Calculations on Sc2RhIrAl4 [Amm2] with r2SCAN yield an absorption of a small sphere in water (400 to 700 nm) of 19 μm²/μm³ and an absorption of a small sphere in water (700 to 1350 nm) of 5.4 μm²/μm³.

With r2SCAN, we obtain for Ag2Au8Sb [P4/mmm, no. 123] an absorption of a small sphere in water (400 to 700 nm) of 26 μm²/μm³ and an absorption of a small sphere in water (700 to 1350 nm) of 2.1 μm²/μm³.

With r2SCAN, we obtain for Zr6AgSb2 [P-62m] an absorption of a small sphere in water (400 to 700 nm) of 16 μm²/μm³ and an absorption of a small sphere in water (700 to 1350 nm) of 4.7 μm²/μm³.

Calculations on C3Mo2Ti2 [C2/m, no. 12] with r2SCAN yield an absorption of a small sphere in water (400 to 700 nm) of 12 μm²/μm³ and an absorption of a small sphere in water (700 to 1350 nm) of 4.4 μm²/μm³.

With r2SCAN, we obtain for RhTi [Cmmm, no. 65] an absorption of a small sphere in water (400 to 700 nm) of 11 μm²/μm³ and an absorption of a small sphere in water (700 to 1350 nm) of 4.2 μm²/μm³.

With r2SCAN, we obtain for ordered NiGa0.2Al0.8 [P4/mmm, no. 123] an absorption of a small sphere in water (400 to 700 nm) of 20 μm²/μm³ and an absorption of a small sphere in water (700 to 1350 nm) of 10 μm²/μm³.

With r2SCAN, we obtain for BaPt2Si2 [C2/m] an absorption of a small sphere in water (400 to 700 nm) of 18 μm²/μm³ and an absorption of a small sphere in water (700 to 1350 nm) of 6.8 μm²/μm³.

Calculations on AgAu4Zn15 [P4/mmm] with r2SCAN yield an absorption of a small sphere in water (400 to 700 nm) of 10 μm²/μm³ and an absorption of a small sphere in water (700 to 1350 nm) of 1.6 μm²/μm³.

Calculations on Ga2LaMgPd [Imm2, no. 44] with r2SCAN yield an absorption of a small sphere in water (400 to 700 nm) of 17 μm²/μm³ and an absorption of a small sphere in water (700 to 1350 nm) of 5.8 μm²/μm³.

With r2SCAN, we obtain for AgMgPt2 [I4/mmm, no. 139] an absorption of a small sphere in water (400 to 700 nm) of 21 μm²/μm³ and an absorption of a small sphere in water (700 to 1350 nm) of 4.8 μm²/μm³.

With r2SCAN, we obtain for BaPRh2Sn [I4mm, no. 107] an absorption of a small sphere in water (400 to 700 nm) of 17 μm²/μm³ and an absorption of a small sphere in water (700 to 1350 nm) of 6.7 μm²/μm³.

With r2SCAN, we obtain for La3Pt [Pnma, no. 62] an absorption of a small sphere in water (400 to 700 nm) of 25 μm²/μm³ and an absorption of a small sphere in water (700 to 1350 nm) of 3.9 μm²/μm³.

Calculations on Li4Pd3 [I4/mmm] with r2SCAN yield an absorption of a small sphere in water (400 to 700 nm) of 28 μm²/μm³ and an absorption of a small sphere in water (700 to 1350 nm) of 5.9 μm²/μm³.

With r2SCAN+rVV10, we obtain for AsSnTe2Y4 [P2/m, no. 10] an absorption of a small sphere in water (400 to 700 nm) of 13 μm²/μm³ and an absorption of a small sphere in water (700 to 1350 nm) of 6.7 μm²/μm³.

Calculations on CaP2Pt [P2/m, no. 10] with r2SCAN yield an absorption of a small sphere in water (400 to 700 nm) of 11 μm²/μm³ and an absorption of a small sphere in water (700 to 1350 nm) of 2.5 μm²/μm³.

With r2SCAN, we obtain for Pt3AlB [R-3c] an absorption of a small sphere in water (400 to 700 nm) of 11 μm²/μm³ and an absorption of a small sphere in water (700 to 1350 nm) of 5.7 μm²/μm³.

Calculations on AlAuCaMg [Cmc21, no. 36] with r2SCAN yield an absorption of a small sphere in water (400 to 700 nm) of 18 μm²/μm³ and an absorption of a small sphere in water (700 to 1350 nm) of 6.6 μm²/μm³.

With r2SCAN, we obtain for Ir4MoNb3 [Pmmm, no. 47] an absorption of a small sphere in water (400 to 700 nm) of 8.1 μm²/μm³ and an absorption of a small sphere in water (700 to 1350 nm) of 5.4 μm²/μm³.

Calculations on Hf5Sn3S [P63/mcm] with r2SCAN yield an absorption of a small sphere in water (400 to 700 nm) of 13 μm²/μm³ and an absorption of a small sphere in water (700 to 1350 nm) of 5.5 μm²/μm³.

With r2SCAN, we obtain for AuBa2GeSi2 [Fmmm, no. 69] an absorption of a small sphere in water (400 to 700 nm) of 12 μm²/μm³ and an absorption of a small sphere in water (700 to 1350 nm) of 5.7 μm²/μm³.

Calculations on CoSn2Zr6 [P-62m, no. 189] with r2SCAN yield an absorption of a small sphere in water (400 to 700 nm) of 15 μm²/μm³ and an absorption of a small sphere in water (700 to 1350 nm) of 5.0 μm²/μm³.

With r2SCAN, we obtain for BiCSc3 [Pm-3m, no. 221] an absorption of a small sphere in water (400 to 700 nm) of 16 μm²/μm³ and an absorption of a small sphere in water (700 to 1350 nm) of 8.5 μm²/μm³.

Calculations on Al5Ca2Ga2 [P4/mmm, no. 123] with r2SCAN yield an absorption of a small sphere in water (400 to 700 nm) of 9.1 μm²/μm³ and an absorption of a small sphere in water (700 to 1350 nm) of 4.3 μm²/μm³.

Calculations on cubic Laves phase LaNi2 with r2SCAN yield an absorption of a small sphere in water (400 to 700 nm) of 10 μm²/μm³ and an absorption of a small sphere in water (700 to 1350 nm) of 4.4 μm²/μm³.